Calculations on a free-standing 2D crystal of InS (indium monosulfide) (lattice fixed to that of InSe) with DFT-PBEsol yield a valence band maximum below the vacuum level of 6.3 eV.

Calculations on a free-standing 2D crystal of Mg2Cd2I5Cl3 (both in-plane lattice constants changed by +1%) with DFT (LDA) yield a valence band maximum below the vacuum level of 6.2 eV.

Calculations on a sheet of WMoTe4 with HSE03 yield a valence band maximum below the vacuum level of 5.0 eV.

With HSE06@PBE, we obtain for a free-standing 2D crystal of WS2 (tungsten disulfide) (uniaxial ΔL/L0 = +0.8% along the in-plane direction orthogonal to a shortest lattice vector) a valence band maximum below the vacuum level of 5.9 eV.

Calculations on a free-standing 2D crystal of BiSBr (bismuth sulfobromide) with MS2 yield a valence band maximum below the vacuum level of 6.8 eV.

With DFT-PBEsol, we obtain for a free-standing 2D crystal of Nb2MoS4Se2 (remark: doubtful) a valence band maximum below the vacuum level of 5.9 eV.

Calculations on a sheet of InTe with optB88-vdW yield a valence band maximum below the vacuum level of 5.6 eV.

Calculations on a sheet of BiSbTe3 with DFT-r2SCAN yield a valence band maximum below the vacuum level of 5.3 eV.

With HSE06@PBE, we obtain for a sheet of GaSe (on the lattice of GaTe) a valence band maximum below the vacuum level of 6.0 eV.

Calculations on a free-standing 2D crystal of Hg3AsSe4I (both in-plane lattice constants changed by +2%) with RPBE (remark: doubtful) yield a valence band maximum below the vacuum level of 5.7 eV.

Calculations on a free-standing 2D crystal of HfSnS2Se2 (both in-plane lattice constants changed by +3%) with DFT-PBEsol (remark: doubtful) yield a valence band maximum below the vacuum level of 6.3 eV.

Calculations on a free-standing 2D crystal of ordered ZrS0.5Se1.5 with DFT (LDA) yield a valence band maximum below the vacuum level of 6.0 eV.